HSE06 ΔSCF on HSE06+D3(BJ) geometries gives an Al atom (bonded to 4 O at 1.87 to 1.94 Å and 1 Sn at 2.66 Å; 1.3 Å from the defect's centre; 0.6 Å into the amorphous Al2O3 from the interface) at a regular Sn-Al bond with added H (charge +1; 0.3 Å into the SnO from the interface) in a stack of SnO(001) capped with amorphous Al2O3 (remark: atoms' shifts narrowly missed their lab check; one small model of the interface; the passivant doesn't stay bonded at the defect; the named bond stays whole, and another breaks; the frozen core made Al's shifts 12% off in test molecules) a ΔBE(Al 2p) vs. the interior mean of defect-free amorphous Al2O3 of 0.66 eV. r²SCAN+rVV10//rev-vdW-DF2 predicts that atomic O adsorbed on Ru(10-15) precovered with 1.2 dmbd per nm² (1.69 nm² cell, dmbd: 2,3-dimethylbutadiene) (remark: the same calculation in rev-vdW-DF2 missed its lab check on clean surfaces; the clean surface's cell may differ in width) has an E_ads − E_ads(clean surface), positive if weaker of -0.09 eV. r2SCAN meta-GGA predicts that W on Hf's site next to a vacancy of O in monoclinic HfO2 in P21/c (on the O site with 4 Hf neighbours at a mean 2.20 Å, net spin 1 μB at charge +1 and 2 μB at charge 0) (remark: such values missed their lab check) has a Franck–Condon relaxation energy in charge state +1 after a vertical transition from charge state 0 of 0.80 eV, a Huang–Rhys S of the final charge state +1 after a vertical transition at the geometry of charge state 0 of 18, an effective phonon energy at charge +1, +1/0 configuration coordinate of 35 meV, a Franck–Condon relaxation energy in charge state 0 after a vertical transition from charge state +1 of 0.80 eV, a Huang–Rhys S of the final charge state 0 after a vertical transition at the geometry of charge state +1 of 19 and an effective phonon energy at charge 0, +1/0 configuration coordinate of 34 meV. PBEsol on r²SCAN geometries predicts that an O vacancy (1.9 Å into the amorphous ZrO2 from the electrode's outer plane; nearest its centre are Ti at 2.2 Å, O at 2.4 Å and Zr at 2.4 Å) in a stack of amorphous ZrO2 between TiN(001) electrodes with 5.2 more O per nm² (remark: atoms' shifts narrowly missed their lab check; one small model of the interface; a lower structure may be missing) has a defect-induced initial-state Ti 2p core-level shift for one atom 2.2 Å from the defect center of -0.51 eV, a defect-induced initial-state O 1s core-level shift for one atom 2.4 Å from the defect center of 0.29 eV, an initial-state contribution to the defect-induced Zr 3d binding-energy shift ΔE_B of an individual atom 2.4 Å from the defect center (algebraically lower of 2 distinct shifts at that distance) of -0.01 eV, a defect-induced initial-state Zr 3d binding-energy shift for one atom 2.4 Å from the defect center (higher-valued of 2 site types at that distance) of 0.21 eV, an initial-state contribution to the defect-induced O 1s binding-energy shift ΔE_B of an individual atom 2.7 Å from the defect center (algebraically lower of 2 distinct shifts at that distance) of 0.11 eV and a defect-induced initial-state O 1s binding-energy shift for one atom 2.7 Å from the defect center (higher-valued of 2 site types at that distance) of 0.22 eV. HSE06 (partly with r²SCAN force constants) + T-matrix and Boltzmann transport gives an iron dopant on an indium site (FeIn) in rhombohedral ZnInGaO4 (zinc indium gallium oxide) in R3m, no. 160 (ordered host, defect charge +1, spin moment 4 μ_B per defect, carrier scattering of phonons omitted, direction-averaged) (remark: the same calculation in r2SCAN missed its lab check on dopants that give free carriers; the defect's scattering is probably a little low; leaves out scattering by the defect's spin or reorientation; the change in the bonds probably reaches beyond the atoms calculated; the real, disordered material conducts heat much less well) a defect concentration for a 10% reduction in lattice thermal conductivity at room temperature of 5.9e+19 per cm³. DD-RSH-CAM gives the lithium interstitial (Li(i)) in monoclinic YAl3N4 (yttrium aluminum nitride) in Cm, no. 8 (alloy with ordered site occupancies) (remark: a lower state may be missing; this method missed its lab check) a most positive stable charge of 1 e and a lowest stable charge state q of 0.00 e. HSE06 on r²SCAN geometries gives a Ga atom (bonded to 4 O; 3.43 Å from the defect) at an O vacancy (charge +2; the missing O was bonded to 2 Ga and 2 Zn; nearest metals Ga at 2.2 Å, Ga at 2.4 Å, Zn at 2.5 Å, Zn at 2.8 Å and Ga at 3.4 Å) in a-GaZnO (Ga:Zn = 5:1) (remark: such values missed their lab check; a learned potential made the glass) a ⁷¹Ga QCC (C_Q) of -19.5 MHz. HSE06 hybrid DFT predicts that a boron dopant on a silicon site neighboring an aluminum dopant on a silicon site (BSi–AlSi) in tetragonal HfSiO4 in I41/amd, no. 141 (charge -1, spin 1/2, about Cs symmetry, nucleus: Hf with 8 O at 2.07 to 2.31 Å, 2.31 Å from the atom with the most spin) (remark: the isotropic part lacks core polarization) has a smallest-magnitude principal value of the ¹⁷⁷Hf hyperfine tensor of -10.6 MHz, a principal component of A(¹⁷⁷Hf) with the second-largest magnitude of -10.8 MHz and a ¹⁷⁷Hf principal hyperfine coupling constant (largest in magnitude) of -12.6 MHz.